WRu(11-20) surface (No. 166), thickness t = 4.1 Å by PBEsol => E_vac − EF 4.2 eV